DFT results

Crystal  System  Theory  Remark  ¹⁷O a_iso [MHz]  ¹⁷O hyperfine principal value (smallest in magnitude) [MHz]  ¹⁷O hyperfine principal value (intermediate in magnitude) [MHz]  Largest-magnitude principal value of the ¹⁷O hyperfine tensor [MHz]
amorphous ternary oxide containing gallium and zinc in a mole ratio of 2 to 1  O atom (neighbours Ga at 1.87 Å (which has 4 O), Ga at 1.90 Å (5 O), Ga at 1.91 Å (3 O); 4.31 Å from the defect) at an O vacancy holding one H (charge 0; as H on metal; the missing O was bonded to 2 Ga and 2 Zn; nearest metals Zn at 1.9 Å, Ga at 2.0 Å, Zn at 2.4 Å, Ga at 2.4 Å and Zn at 3.4 Å)  r²SCAN  not checked against measurements; a learned potential made the glass; it may ionize in a larger cell; this form is never the stable one in HSE06  -128  -114  -114  -157
InGaZnO4 (amorphous, low density, 4.75 g/cm³)  O atom (neighbours Zn at 1.89 Å (which has 4 O), Zn at 1.99 Å (4 O), Zn at 2.01 Å (4 O), In at 2.21 Å (5 O); 3.47 Å from the defect) at an O vacancy holding one H (charge 0; as H on metal; the missing O was bonded to 3 In; nearest metals In at 1.8 Å, In at 2.0 Å, In at 2.2 Å, Zn at 3.1 Å and Zn at 3.3 Å)  HSE06 on r2SCAN geometries  not checked against measurements; a learned potential made the glass; it may ionize in a larger cell; this form is never the stable one in HSE06  -36.3  -29.7  -29.7  -49.3